Calculated properties

formula  space group  method  result  lab value
BeF7NaSn  P2_1/c, monoclinic  r2SCAN+rVV10  lowest optical vibration at Γ 22 cm⁻¹; highest vibration at Γ, with the longitudinal shift 989 cm⁻¹  -
aluminum antimonate  I4_1md, tetragonal  a calculation of effective masses (r2SCAN on HSE06's structure, without spin-orbit coupling)  hole mass in the lightest direction 1.33 mₑ; hole mass in the heaviest direction 1.92 mₑ; holes' distance to the next band at their edge 0.70 eV; electrons' least distance to the next band, among the states near their edge 2.38 eV; holes' least distance to the next band, among the states near their edge 0.61 eV  -
Li5Mg3Pd5Ge5  R3m  PBEsol  density 6.03 g/cm³; states at Fermi level 0.34 per eV per atom  -
Li2MgSn  Fm-3m, cubic  r2SCAN  resistivity at 300 K of a square wire 8 nm wide in r2SCAN 38.6 μΩ cm  -
BGeLiO4  P6_3, hexagonal  r2SCAN, of the electrons alone, at long wavelengths  birefringence 0.026; refractive index 1.531  BGeLiO4 (I-4): refractive index = 1.6857 (at 589 nm, middle principal value)
Li3O3Sb  R3m, rhombohedral  the Bethe-Salpeter equation (on r2SCAN's bands)  binding energy of the lowest singlet exciton by the Bethe-Salpeter equation 0.848 eV; height of the first bright exciton above the lowest singlet 0.000 meV; total oscillator strength of the first bright exciton 2.36 per nm³; best-polarised oscillator strength of the first bright exciton 7.1 per nm³; height of the lowest singlet exciton above the lowest triplet 803.8 meV  -
Be5Zr  P6/mmm, hexagonal  r2SCAN+rVV10  width of the hyperbolic range of photon energy 0.00 eV; chroma C* 1; lightness L* 75; redness a* 1; yellowness b* 1; least plasma energy over polarisations 3.55 eV  -
InNi3S2Sn  R-3m, rhombohedral  r2SCAN  spin polarisation of the current, negative for the minority spin 0.0 %  -
elpasolite CLYC  -  HSE06, on the structure from r2SCAN+rVV10, of the electrons alone, at long wavelengths  birefringence in HSE06 0.000; refractive index in HSE06 1.680  refractive index = 1.81 (at 305 nm)
In3SnPSe3  P3m1  HSE06  computed least direct gap 0.88 eV  -
CClHgNS  Pnma, orthorhombic  r2SCAN+rVV10  volume 21.1 Å³/atom  -
Te2Tl  I4/mmm, tetragonal  r2SCAN+rVV10  width of the clear window above the lowest plasmon 0.00 eV; width of the hyperbolic range of photon energy 2.48 eV; chroma C* 18; lightness L* 87; redness a* -6; yellowness b* 17  -